{"compound": "B2 PdCa", "method": "RPBE + Boltzmann transport with electron-phonon scattering", "remark": "the same calculation in r2SCAN missed its lab check", "ρph(295 K) [micro-ohm cm]": 7.85, "phonon-limited electron mean free path at 295 K, calculated as ρλ divided by the phonon-limited resistivity [nm]": 21.9}
{"compound": "hcp Re", "space_group": "P63/mmc", "method": "PBEsol + Boltzmann transport", "remark": "the lattice has imaginary phonons at 295 K in one or more functionals", "phonon-limited electrical resistivity along a at 295 K [micro-ohm cm]": 13.9, "ρc(295 K), phonon-limited [micro-ohm cm]": 9.73, "direction-averaged phonon-limited resistivity at 295 K [micro-ohm cm]": 12.2}
{"compound": "In2Pt", "space_group": "#225", "method": "RPBE + Boltzmann transport with electron-phonon scattering", "remark": "the same calculation in r2SCAN missed its lab check", "ρph(295 K) [micro-ohm cm]": 6.98, "phonon-limited electron mean free path at 295 K, calculated as ρλ divided by the phonon-limited resistivity [nm]": 14.2}
{"compound": "calcium nickel nitride", "space_group": "#131", "method": "r²SCAN + Boltzmann transport", "remark": "this method missed its lab check", "phonon-limited electrical resistivity along a at 295 K [micro-ohm cm]": 2.69, "ρc(295 K), phonon-limited [micro-ohm cm]": 115, "direction-averaged phonon-limited resistivity at 295 K [micro-ohm cm]": 3.98}